DFT-r2SCAN run on BaIrSn intermetallic (space group P2_1/c, monoclinic) finished: absorption of a small sphere in water (400 to 700 nm) = 19 μm²/μm³, absorption of a small sphere in water (700 to 1350 nm) = 7.0 μm²/μm³